Computed values

Q: What does DFT-PBE give for Mg3N (P6_322)?
A: The density of states within about 0.2 eV of the Fermi level is 0.424 states/eV per atom.

Q: What does DFT-PBE give for PtAl5 (P4/mmm)?
A: The density of states within about 0.2 eV of the Fermi level is 0.383 states/eV per atom, the Drude plasma energy (mean over directions) is 7.469 eV, the Drude plasma energy (in the basal plane) is 8.226 eV, the Drude plasma energy (along c) is 5.660 eV, the resistivity times mean free path, ρλ (mean over directions) is 8.798 10⁻¹⁶ Ω m² and the resistivity times mean free path, ρλ (in the basal plane) is 7.485 10⁻¹⁶ Ω m².

Task: estimate the PBEsol+D3 result for LiInOTe (Pmm2).
Answer: density of states within about 0.2 eV of the Fermi level 0.228 states/eV per atom and mean Fermi velocity 4.691 10⁵ m/s

Task: estimate the DFT-r2SCAN result for PtPd3CuAl3 (P4mm).
Answer: density of states within about 0.2 eV of the Fermi level 0.310 states/eV per atom

Q: What does DFT-r2SCAN give for Li3Al2 (R-3m) (+1.2% biaxial strain in the (11-20) plane)?
A: The density of states within about 0.2 eV of the Fermi level is 0.184 states/eV per atom, the energy relative to the unstrained cell is 0.899 meV/atom and the mean in-plane stress, positive in tension is 1.252 GPa.

Q: What does LDA (VWN) give for delta-TaN (Fm-3m)?
A: The density of states within about 0.2 eV of the Fermi level is 0.414 states/eV per atom.

Q: What does DFT (LDA) give for NaLaTa2O6 (P4/mmm)?
A: The density of states within about 0.2 eV of the Fermi level is 0.274 states/eV per atom.

Q: What does optB88-vdW give for ReVS2Se2 (P-6m2)?
A: The density of states within about 0.2 eV of the Fermi level is 0.771 states/eV per atom.